DFT results

With hybrid DFT (HSE06), we obtain for a non-defective Zn–O linkage near the a-SiO2/a-InGaZnO4 heterointerface (model 2) (0.1 Å into the amorphous SiO2 from interface 1, total charge 0, reaction: Zn-O + H2O → Zn-OH + H-O) (remark: one path at one site in one model; not checked against measurements) an initial-state energy, E_IS, with the lone neutral site and H2O in the gas phase as the energy zero of 0.71 eV, a transition-state energy relative to the isolated neutral site and gas-phase H2O of 0.74 eV and an E_FS relative to neutral site + H2O(g) of 0.08 eV. With LAK with a full core hole on r²SCAN geometries, we obtain for an O atom (neighbours Ga at 1.85 Å (which has 4 O), Zn at 1.98 Å (4 O), Zn at 2.00 Å (4 O), Zn at 2.29 Å (4 O); 2.15 Å from the defect) at an O vacancy (charge +2; the missing O was bonded to 1 Ga and 2 Zn; nearest metals Zn at 1.9 Å, Zn at 2.0 Å, Ga at 2.2 Å, Zn at 3.3 Å and Ga at 3.5 Å) in low-density a-InGaZnO4 model with ρ = 5.24 g·cm⁻³ (remark: such values missed their lab check; a learned potential made the glass) an O K-edge absorption onset shift relative to the same atom without the defect of 0.13 eV and an O K-edge absorption centroid shift relative to the same atom without the defect of 0.09 eV.